V_O in an amorphous-HfO2 stack between TiN(001) electrodes, 4.3 Å from the electrode's outer plane at interface 2, in the amorphous HfO2, at a site bonded to 3 Hf, 8.6×10¹³ per cm² by LAK (remark: one site in one model; only its sign was checked against measurements) → ΔΦB,n (> 0 when the effective work function increases) -0.01 eV